Calculated properties

bare Ru(0001) surface, reaction Ru(tmm)(CO)3 → Ru(tmm)(CO)2* + CO* (Ru(tmm)(CO)3 = tricarbonyl(trimethylenemethane)ruthenium) at a full inhibitor layer of imidazole (bound by imidazole → C3H3N2* + ½ H2; 4.4 per nm²), A = 1.57 nm², P = 10 Pa by transition-state theory on r2SCAN+rVV10 (remark: not checked against measurements; a spectator ligand has slipped on or left its metal; the inhibitors move aside, over an unknown barrier; with estimated vibrations) -> log10 of the net rate per site in s⁻¹, ignoring competing reactions (150 °C) -23.8, log10 of the net rate per site in s⁻¹, ignoring competing reactions (250 °C) -19.5, log10 of the net rate per site in s⁻¹, ignoring competing reactions (350 °C) -16.5